We ran HSE06 ΔSCF on a Ga atom (bonded to 1 H at 1.74 Å and 3 O at 1.79 to 1.82 Å; bonded to the added H; 0.6 Å into the β-Ga2O3 from the interface) at an O vacancy with added H (charge +1; 1.0 Å into the β-Ga2O3 from the interface) in a stack of amorphous Al2O3 on β-Ga2O3(-201) (remark: atoms' shifts narrowly missed their lab check; one small model of the interface; the glass has partly ordered) and found that its core-level Ga 2p binding-energy shift (relative to the mean line inside the β-Ga2O3 without the defect) is 0.63 eV.
When the aqueous cleavage of the Ga-N bond of Ga(OH)2(H2O)-NHGa(OH)2(H2O) (a cluster model of GaN) by HF with H3O⁺ (3 further explicit waters, etchant at 1 mol/L, its parts already together, a path on which the metal first binds the new group) is calculated with PBE0-D3(BJ)/SMD//B3LYP-D4 (remark: this method missed its lab check; includes the metal's uptake of water; the metal may hold too few waters; forms with a further bridge, which can be much lower, were left out), the ΔG of the reactant complex vs. separated reactants (25 °C) is -42.7 kJ mol⁻¹, the relative Gibbs energy of TS1 (Ga-F formation, 25 °C, separated reactants taken as zero) is -13.1 kJ mol⁻¹, the G(intermediate) − G(separated reactants) at 25 °C (bond intact, new non-aqua ligand on the metal) is -58.5 kJ mol⁻¹, the G(TS2) − G(separated reactants) for the Ga–N bond-breaking step at 25 °C is 14.9 kJ mol⁻¹ and the ΔG_PC relative to isolated reactants (T = 25 °C) is -76.5 kJ mol⁻¹.
When a Zr atom (bonded to 4 Cl, and to Ru of the surface) of intact adsorbed ZrCl4 on bare Ru(0001) (coverage 0.99 per nm²) is calculated with r2SCAN ΔSCF on r2SCAN+rVV10 geometries (remark: its lab check passed, but had no case like this; its calibration, in a metal, may not carry over; less sure for a transition metal in a compound), the Zr 3d5/2 BE (vs. E_F, one-point calibration to experiment) is 180.12 eV.
When a hafnium–oxygen divacancy in hafnium zirconium oxide (HfZrO₄) (Pc, no. 7) (ordered alloy, lowest-energy configuration for each charge state) is calculated with DD-r2SCAN (remark: the supercell may bias an open shell's anisotropy; not checked against measurements), the ∂E^f/∂ε_biax, (001) plane, tensile ε > 0, q = -3, E_F = VBM is -66 meV/% and the first derivative of the defect formation energy with respect to tensile strain, [100] uniaxial stress, q = -3, Fermi level pinned at the top of the valence band is 42 meV/%.
We ran rev-vdW-DF2//r2SCAN+rVV10 on the reaction OH* + aniline → NHPh* + H2O on (0001)-oriented 4H-SiC whose topmost Si atoms each carry one OH (0.98 nm² supercell) (remark: r2SCAN+rVV10 missed its lab check on barriers; a higher saddle may lie on the way; an unconfirmed saddle; on the hexagonally stacked one of this polytype's two terraces) and found that its barrier height measured from the adsorbed state is 3.19 eV and its ΔE_TS (vs. separated reactants) is 2.64 eV.
We ran DFT-PBEsol on the (100)-oriented 180° domain wall in tetragonal KNbO₃ (-2% epitaxial strain, polar axis along the film normal) (remark: not checked against measurements) and found that its σ_DW is 26.1 mJ/m² and its polarization change across the domain wall is 107.0 μC cm⁻².
When CO₂* dissociation to CO* + O* at the (111) surface of nickel is calculated with harmonic transition-state theory on RPBE//rev-vdW-DF2, the 200 °C forward rate constant, log10(k/s⁻¹) is -0.1, the 300 °C forward rate constant, log10(k/s⁻¹) is 1.8, the 400 °C forward rate constant, log10(k/s⁻¹) is 3.2, the log10 of the site-normalized backward rate constant in s⁻¹ at unit coverages, 300 °C is -0.5 and the log10 of the reactive sticking probability at 300 °C is -12.8.
When a vacancy of O in HfSiO4 (I41/amd) (charge +1, spin 1/2, about Cs symmetry, nucleus: O with 1 Si at 1.63 Å and 2 Hf at 2.14 to 2.22 Å, 3.47 Å from the atom with the most spin, mean of 2 alike) is calculated with DD-PBE0 on HSE06 geometries (remark: this charge is never the stable one), the ¹⁷O isotropic hyperfine coupling constant is -6.13 MHz, the anisotropic ¹⁷O hyperfine coupling constant b (A∥ = a + 2b) is -2.57 MHz, the eQV_zz/h at the ¹⁷O nucleus is -2.49 MHz and the local spin population from Voronoi analysis is 0.026 electrons.
When gaseous VI2⁻ (quintet, anion of: vanadium diiodide) is calculated with ωB97X-D3(BJ), the harmonic wavenumber of normal mode 1 of 4 in order of increasing frequency is 39 cm-1, the harmonic wavenumber of normal mode 2 of 4 in order of increasing frequency is 56 cm-1, the harmonic wavenumber of normal mode 3 of 4 in order of increasing frequency is 121 cm-1 and the harmonic wavenumber of normal mode 4 of 4 in order of increasing frequency is 279 cm-1.
We ran DFT-HSE06 on a C vacancy near the interface of SiO2 on 4H-SiC(1-100) (distance to interface 1: 5.6 Å, within 4H-SiC, site coordination: 4 Si) (remark: one site in one model) and found that its M_tot (spin) for charge state -3 is 1 μB, its closest Si–Si distance across the vacancy at charge -3 is 2.56 Å and its maximum on-site spin moment from Hirshfeld partitioning, on Si, charge state -3 is 0.20 μB.
When BBr(ads) on Mo(110) is calculated with optB88-vdW//rev-vdW-DF2 (remark: the same calculation in rev-vdW-DF2 missed its lab check), the ΔE_form with BH₃, HBr and H₂ gases as the energy reference is -2.35 eV.
When the gas-phase reaction WOF4 + H2 → W(O)HF3 + HF is calculated with ωB97M-V//PBE0-D3(BJ) (remark: not checked against measurements), the reaction enthalpy change, ΔH_rxn (298 K) is 118.1 kJ mol⁻¹, the Gibbs free energy of reaction at 298 K and 1 bar is 107 kJ mol⁻¹, the Gibbs free energy of reaction at 500 K and 1 bar is 99 kJ mol⁻¹ and the Gibbs free energy of reaction at 700 K and 1 bar is 92 kJ mol⁻¹.
When a Ga atom (bonded to 4 O; to 5 O without the defect; 3.52 Å from the defect) at an O vacancy holding one H (charge -1; as H on metal; the missing O was bonded to 3 Ga; nearest metals Ga at 1.5 Å, Ga at 1.7 Å, Ga at 2.2 Å, Ga at 2.9 Å and Ga at 3.4 Å) in amorphous Ga2O3 is calculated with LAK on r2SCAN geometries (remark: such values missed their lab check; a learned potential made the glass; metals trap two of the electrons, and in HSE06 such forms are almost never as stable as charge +1; includes a lasting rearrangement of the glass), the C_Q(⁷¹Ga) is 17.7 MHz.
We ran HISS on Cu on In's site in bixbyite In2O3 (Ia-3) (on the In site with 6 O neighbours at a mean 2.19 Å, net spin 2 μB at charge 0 and 1 μB at charge -1, in a metastable form at charge 0) (remark: such barriers missed their lab check, and real ones can be far lower) and found that its E_b,n (classical, CC diagram, q = 0 before capture) is 0.21 eV and its activation barrier for capture of an electron at charge 0, Marcus model is 0.28 eV.
When GeF₄ (solid) (I4̄3m molecular crystal with 1 formula unit in the primitive unit cell) is calculated with rev-vdW-DF2 (remark: this method missed its lab check on differences between like compounds), the ΔZPE of sublimation is -2.0 kJ mol⁻¹.
We ran HSE06 on r2SCAN+rVV10 geometries on polar orthorhombic (space group No. 29) HfO₂ co-substituted with Y (3.12% of cation sites) and Gd (3.12% of cation sites) plus compensating O-site vacancies (1.56% of O sites) (fully relaxed, single Hf₃₀YGdO₆₃ SQS) (remark: not checked against measurements; 4f levels left out) and found that its theoretical E_g (counting any defect levels) is 4.9 eV.
When the reaction [C5H13O2Si]* + Ru(dmbd)(CO)3 → [C5H13O2Si]Ru(dmbd)(CO)2* + CO (Ru(dmbd)(CO)3 = tricarbonyl(2,3-dimethylbutadiene)ruthenium) at a full inhibitor layer of trimethoxy(propyl)silane (bound by Si(nPr)(OMe)3 + H* → SiC5H13O2* + CH4O; 2.8 per nm²) on amorphous SiO2 with 4.1 OH per nm² (1.45 nm² cell, gas at 10 Pa) is calculated with transition-state theory on rev-vdW-DF2//r2SCAN+rVV10 (remark: not checked against measurements; one patch of a glass that a learned potential made; the slab has a lower form; with estimated vibrations), the log10(r_net / s⁻¹) per site at 150 °C, competing reactions neglected is -22.8, the log10(r_net / s⁻¹) per site at 250 °C, competing reactions neglected is -19.1 and the log10(r_net / s⁻¹) per site at 350 °C, competing reactions neglected is -16.6.
When an F atom (in F4S, which has no bond to the surface; bonded to S; accepting an H bond from O; one of 2 alike) of reacted SF6 (split into F4S (with no bond to the surface) and 2 × F (on Si)) on (OH + H)/Si(100)-(2×1) (one pair per dimer, all OH on one side of the row) (surface coverage 0.85 nm⁻²) is calculated with r2SCAN ΔSCF on r2SCAN+rVV10 geometries (remark: not checked against measurements; other products may be lower), the F 1s core-level shift with respect to S-bound F in gaseous SF₆ is -4.98 eV, the initial-state term of ΔE_B(F 1s) relative to F attached to S in SF₆ gas is -2.31 eV and the F 1s final-state shift (screening part only) vs. S-bonded F in SF₆(g) is -2.67 eV.
When potassium copper antimonide (KCu₄Sb₂) (R3̄m, no. 166) (r2SCAN-optimized geometry) is calculated with r2SCAN + spin-orbit coupling + Boltzmann transport with a constant mean free path (remark: not checked against measurements), the orbital magnetoresistance with the field perpendicular to the current (three-axis average, field × mean free path = 100 T nm) is 1.4 %, the orbital magnetoresistance with the field perpendicular to the current (three-axis average, field × mean free path = 1000 T nm) is 48 %, the longitudinal orbital magnetoresistance Δρ/ρ at Bℓ = 100 T nm, averaged over three axes is 1.1 % and the longitudinal orbital magnetoresistance Δρ/ρ at Bℓ = 1000 T nm, averaged over three axes is 11 %.
We ran ωB97M-V//ωB97X-D3(BJ) on the gas-phase dissociation Sb(OEt)⁺ → Sb + OEt⁺ (rearranged) (remark: not checked against measurements) and found that its energy change on dissociation at 0 K is 1.18 eV.
When HfCl4 adsorbed on a full inhibitor layer of ethanol (bound by EtOH + OH* → C2H5O* + H2O; 4.1 per nm²), less one molecule per cell, on amorphous TiO₂ surface with an OH density of 4.1 nm⁻² (1.46 nm² supercell) is calculated with optB88-vdW//r2SCAN+rVV10 (remark: not checked against measurements; includes a rearrangement of the surface; one patch of a glass that a learned potential made), the molecular ΔE_ads (negative for binding) is -1.98 eV.
When tetragonal (P42/nmc) HfO2 with uncompensated vacancies on 1.56% of the O sites (clamped to the polar phase's (111) plane at 0% biaxial strain, in its own lowest orientation, Hf32O63 cell) is calculated with DFT-r2SCAN (remark: not checked against measurements), the average high-frequency dielectric constant ε_∞ is 4.88.
We ran transition-state theory on r2SCAN+rVV10 on one N2 molecule in amorphous Si2N2O (at one cell's bottleneck, in a ring of 5 Si, 4 N and 1 O atoms, centred 1.87 Å from the nearest atom of the undisturbed glass, closest contact N to O 2.18 Å) (remark: not checked against measurements; a learned potential made the glass; for the intact gas, which may also react with the glass; uncertain by an order of magnitude or more; a real film may be far more permeable) and found that its cell-specific log10 permeability (mol/(m s Pa), dilute gas, T = 25 °C) is -98.0, its cell-specific log10 permeability (mol/(m s Pa), dilute gas, T = 200 °C) is -67.7, its cell-specific log10 permeability (mol/(m s Pa), dilute gas, T = 400 °C) is -52.3 and its cell-specific log10 permeability (mol/(m s Pa), dilute gas, T = 900 °C) is -36.6.
We ran PBE0-D3(BJ) on the gas-phase reaction Ti(tBu)(OMe)3 → Ti(OMe)3 + tBu and found that its r(Ti-C), leaving ligand, reactant geometry is 2.094 Å, its sum of Wiberg-Mayer bond orders to the leaving ligand is 0.78, its inverse compliance constant of the breaking bond is 183 N/m, its Q_Bader(L), L = leaving ligand, reactant geometry is -0.40 e and its vertical electronic dissociation energy (unrelaxed fragments) is 250 kJ mol⁻¹.